formula	space group	theory	remark	V/N [A^3/atom]
VNi₂Zn intermetallic	P4/mmm, no. 123	PET-OMat-S (machine-learned potential)	-	12.0
Co₆BSn₂	Fm-3m, no. 225	SevenNet-0 (machine-learned potential)	-	12.1
CaHgI2	R-3m	r²SCAN	doubtful: it relaxed to a cell whose proportions differ from the given one's by over 8%	43.4
vanadium tungsten titanium carbide (VWTi₂C₄)	C2/m, no. 12	r²SCAN	-	9.9
Mo₃WCr₉ intermetallic	R3m, no. 160	HSE06	-	12.7
indium cobalt nickel antimonide (In₂CoNiSb₂)	R3m, no. 160	PBEsol	-	19.3
Ta₃Nb₅W₆ intermetallic	Amm2, no. 38	PBEsol	doubtful: it relaxed to a cell whose proportions differ from the given one's by over 8%	16.6
Zr2Pt2Ga	C2/c	PBEsol	-	17.6
SrZn₂InGa intermetallic	I4mm, no. 107	r²SCAN	-	22.1
La4CoTe2	I4/mmm	PET-OMat-S (machine-learned potential)	-	31.0
strontium titanium oxide (Sr₆TiO₈)	Fm-3m, no. 225	r²SCAN	-	16.9
Rb2ZrBr5Cl	I4mm	SevenNet-0 (machine-learned potential)	-	36.1
Pd₂CuAl₃ intermetallic	P4/mmm, no. 123	PET-MAD-S 1.6 (machine-learned potential)	-	13.8
BiSeCl	P2₁/m, no. 11	rVV10	-	30.3
LaBi2Sb2	Cmcm	PET-OMat-S (machine-learned potential)	-	30.8
Na2ScO6I	R-3	PBEsol	-	11.7
Ti₁₀TaNb intermetallic	C2/m, no. 12	vdW-DF2	-	18.2
Mg2ScAs2	P-3m1	PBEsol	-	20.4
Nb₃IrPt₂ intermetallic	P4/mmm, no. 123	PET-OMat-S (machine-learned potential)	-	16.4
CrB-type HfAl	-	PET-OMat-S (machine-learned potential)	-	19.0
Mn₇CrCo intermetallic	Fmm2, no. 42	MEAM (force field)	-	12.2
vanadium silicide (V₅Si)	Cmmm, no. 65	PET-OMat-S (machine-learned potential)	-	13.2
Mo4Cr3	I4/mmm	r2SCAN+rVV10	-	13.8
BaCuSn2	Cmcm	PBEsol	-	26.4
Sc4CNO2	I4/mmm	PBEsol	-	11.2
NbW₂Al intermetallic	Immm, no. 71	HISS	doubtful: it relaxed to a cell whose proportions differ from the given one's by over 8%	16.1
ZrMoO5	C2/c	r2SCAN+D3(BJ)	-	15.7
MgV₅Ru₆ intermetallic	Immm, no. 71	MACE-MPA-0 (machine-learned potential)	-	13.7
CoPdNi₃ intermetallic	R3m, no. 160	PBEsol	-	11.4
zirconium tantalum germanide (Zr₂TaGe₆)	C222, no. 21	r²SCAN	-	17.3
TaCuZn2	P4mm	r²SCAN	-	14.2
Al5NP3As	Imm2	r²SCAN	-	18.4